When a Ti dopant on a Si site (TiSi) in beta1-trinickel silicide (1 in every 8 substituted) is calculated with r2SCAN meta-GGA, the density of electronic states g(E) within roughly 0.4 eV on either side of the Fermi level is 0.604 states/eV per atom.

We ran HSE06 hybrid DFT on ZrNiAuAl (P-3m1) and found that its calculated band-gap energy is 0.00 eV.

When Ba2SrReO6 (R-3) is calculated with r2SCAN meta-GGA, the lattice parameter a is 6.119 Å and the lattice constant c is 14.52 Å.

We ran DFT-LDA on ZrSc₂O (Cmmm) (remark: doubtful: it includes the strain energy of another functional's geometry) and found that its formation energy from the elements is -1.68 eV per atom.

We ran r2SCAN meta-GGA on an In dopant on a Ca site (InCa) in CrCaF₅ (C2/c) (1 in every 4 substituted) and found that its lattice parameter a is 8.933 Å, its lattice constant b is 6.407 Å, its lattice constant c is 7.605 Å, its average of the 7 shortest interatomic distances from the doping site is 2.171 Å and its volumetric strain based on volume per atom is -0.251 %.

We ran HSEsol on the Cd₂MgSTe₂ (112̄0) surface (P3m1) (6.6 Å slab) and found that its calculated band-gap energy is 2.55 eV.

We ran HSE06 hybrid DFT on a neutral Al-on-Ga antisite defect (AlGa) in Al₅GaAs₅Sb (P3m1) (48-atom cell, μi = μi(pure element)) (remark: doubtful: it includes the strain energy of another functional's geometry) and found that its formation energy is -0.27 eV.

We ran r2SCAN meta-GGA on a Pd dopant on a Co site (PdCo) in CoFe₃Nb₂ (R3̄m) (1 in every 4 substituted) and found that its density of electronic states g(E) within roughly 0.4 eV on either side of the Fermi level is 1.045 states/eV per atom, its spin polarization near the Fermi level is 10.36 %, its total spin magnetic moment of the cell is 35.91 μ_B and its largest single-site spin moment (m_max) is 2.666 μ_B.